Computed values

RbKAgAs (Ama2) / r2SCAN+rVV10 / formation energy per atom: -0.47 eV per atom
SrZn$_{2}$N$_{2}$ (I4$_{1}$/amd) / r2SCAN / formation energy per atom: -0.42 eV per atom
Cr$_{2}$VO$_{6}$ (C2/m) / r2SCAN+U / formation energy per atom: -2.23 eV per atom
Si$_{3}$B$_{4}$O$_{12}$ (R3) / PBE / formation energy per atom: -2.53 eV per atom
V$_{7}$B$_{6}$S$_{6}$ (R$\bar{3}$) / PBE / formation energy per atom: -0.86 eV per atom
CsK$_{2}$CoO$_{2}$ (I4/mmm) / r2SCAN / formation energy per atom: -1.22 eV per atom
ordered GaSb$_{0.25}$As$_{0.75}$ (P$\bar{4}$3m) / PBE / formation energy per atom: -0.28 eV per atom
SrLaCoO$_{4}$ (C2/m) / r2SCAN+U / formation energy per atom: -2.72 eV per atom
ScNiAl$_{5}$Si$_{3}$ (R3m) / r2SCAN / formation energy per atom: -0.27 eV per atom
BaWO$_{4}$ (I$\bar{4}$2m) / HSE06 / formation energy per atom: -2.62 eV per atom; vs experiment: BaWO4 (I41/a): formation enthalpy = -407.7 kcal/mol (298 K)
Gd$_{4}$ZnAl (I422) / PBE / formation energy per atom: -0.20 eV per atom
Mn$_{3}$Fe$_{2}$Se$_{6}$ (C2) / r2SCAN / formation energy per atom: -0.66 eV per atom